gaseous Sn(hmds)2 (name: bis(bis(trimethylsilyl)amido)tin) was studied in ωB97M-V//ωB97X-D3(BJ), where its ΔE for cation relaxation from the neutral equilibrium structure equals -0.50 eV and its ΔE_relax (anion, neutral geometry → anion geometry) equals -0.49 eV.